1. clean (0001) surface of ruthenium, surface Ru atom (bonded to H and 9 Ru, and to Al of the adsorbate; level with the adsorbate-free surface's top heavy atom; one of 3 alike) beside intact adsorbed AlH3(NMe3), coverage 0.99 per nm²: r²SCAN+rVV10 interatomic distance between bonded Ru and H atoms 1.69 angstrom, d_min(Ru–Ru) 2.61 angstrom, maximum Ru–Ru bond length 2.87 angstrom, bond length between surface Ru and adsorbate Al 2.42 angstrom